First-principles data

crystal  symmetry  case  functional  remark  result
HfFeSi  P4/nmm  -  optB88-vdW  -  electronic DOS in a window of about ±0.2 eV centered on the Fermi energy 0.543 states/eV per atom
MnCd2  P4/mmm  -  TM  not the ground state  heat of formation 0.34 eV per atom
C8H7Cl4N2O2  P2_1/m  at 1.5 GPa  LDA  -  electronic DOS in a window of about ±0.4 eV centered on the Fermi energy 0.039 states/eV per atom
Cs2Hg2Br2I3Cl  Pm  -  r2SCAN  -  computed bandgap 2.49 eV
Ni12In3Sn  P4/mmm  -  vdW-DF2  -  net magnetic moment μ 0.00 Bohr magnetons per atom
Gd3Cd7  Cmmm  -  PBEsol  -  net magnetic moment μ 2.16 Bohr magnetons per atom
As3N5  C2/c  at 20 GPa  HSE06  -  computed bandgap 3.02 eV
BaZn2Si2O7  Cmcm  [100], [001] shear strain component = +4.5%  mTASK  -  harmonic mean of the directional hole effective masses 2.473 m_e